Formula & Symmetry & Case & Method & Total gallium spin population [electrons] & Total indium spin population [electrons] & Total nitrogen spin population [electrons] & Total oxygen spin population [electrons] & Total zinc spin population [electrons] \\
\hline
monoclinic InGaZnO₄ & P2/m, No. 10 & Nᵢ, Ga and Zn arranged in rows, +2 charge state, total spin 1/2, symmetry close to Cs & r2SCAN on HSE06 geometries & 0.00 & 0.01 & 0.66 & 0.32 & 0.01 \\